| crystal | symmetry | system | theory | remark | result |
|---|---|---|---|---|---|
| Al₂InP₃ | P3m1 | two-dimensional structure, 1 layer | r²SCAN | doubtful | E_vac − EF 5.6 eV |
| TaTiBa₂O₆ | Cmmm | N on the O site (next to 2 Ti), 1 in 18 | PBEsol | - | substitution energy E_sub 3.1 eV |
| Mg₂SiGeO₆ | Cm | - | rigid-ion Morse (force field) | - | bulk modulus B 133 GPa |
| HfVSi4 | Amm2 | (010) surface, 3.6 Å film | PBE | - | surface energy γ 1.9 J/m² |